First-principles data

We ran harmonic transition-state theory on rev-vdW-DF2 on the elementary step CH3CH2CH2C* → CH3CH2CHC* + H* on the Al-terminated (110) surface of γ-TiAl (remark: this method missed its lab check on barriers) and found that its base-10 logarithm of the forward reaction rate constant in s⁻¹ at 200 °C is 4.8, its base-10 logarithm of the forward reaction rate constant in s⁻¹ at 300 °C is 6.2, its base-10 logarithm of the forward reaction rate constant in s⁻¹ at 400 °C is 7.2 and its base-10 logarithm of the per-site reverse rate constant in s⁻¹ at 300 °C and unit coverages is 4.9.

When a polar o-phase (Pca21) ZrO2 (001) film with 6 layers of metal ions and vacuum on both sides (polar axis [001], 3 H2O added to each side of the 27 Å² surface cell, positive and negative refer to the as-cut polarization) is calculated with r2SCAN+rVV10 (remark: not checked against measurements; the film left that phase as it relaxed, and what it became depends on the search), the average bond length of 3-fold coordinated O at the negative polar surface is 2.10 Å, the average Bader charge of O bonded to 3 cations at the negative polar face is -1.30 e, the d_avg(OH–cation) for 2-fold coordination at the negative polar surface is 2.19 Å, the mean Bader charge of μ_2-OH on the face at the negative end of the polarization is -0.70 e and the mean Bader charge of H2O bound to no cations (at the polarization's negative face) is -0.02 e.